Calculations on Ni2Si on N-terminated diamond(001) with r2SCAN yield an interfacial energy of 3.69 J/m^2.
Calculations on the Hf2Cu–β-Ga2O3(010) interface with r2SCAN yield an interfacial energy of -1.89 J/m^2.